{"formula": "strontium platinum zinc germanide (Sr2Pt4ZnGe3)", "sg": "P-4m2", "xc": "r2SCAN", "electrons per atom (filled shells, Ge 4p)": 3.1, "band centre from the Fermi level (filled shells, Ge 4p) [eV]": -3.68}
{"formula": "W3Rh5 intermetallic", "sg": "Amm2", "xc": "r2SCAN", "electrons per atom (filled shells, W 5d)": 4.8, "band centre from the Fermi level (filled shells, W 5d) [eV]": -3.05, "electrons per atom (filled shells, Rh 4d)": 8.2, "band centre from the Fermi level (filled shells, Rh 4d) [eV]": -3.40}